First-principles data

GB diffusion of Al in fcc Cu, Σ9 (221)[1-10] symmetric tilt boundary by r2SCAN (remark: this method missed its lab check) => energy penalty for substitutional occupancy by Al relative to its most stable state there 0.00 eV, relative energy of the substitutional Al–vacancy pair on Cu sites, referenced to the most stable Al state there 0.51 eV, ΔE of the Al interstitial or interstitialcy vs. the most stable Al configuration there 0.95 eV
Al diffusion along the fcc Ir Σ3[1-10](111) STGB by PBEsol (remark: the same calculation in r2SCAN missed its lab check) => energy penalty for substitutional occupancy by Al relative to its most stable state there 0.00 eV, relative energy of the substitutional Al–vacancy pair on Ir sites, referenced to the most stable Al state there 1.47 eV